Simulation summary

## m-hafnium dioxide, (Ba_Hf–Sn_Hf) defect complex, charge -1, spin 1/2, about C1 symmetry, nucleus: O with 1 O at 2.04 Å and 3 Hf at 2.11 to 2.23 Å, with the most spin
HSE06 results
atomic p spin population ρp (PAW sphere): 0.467 electrons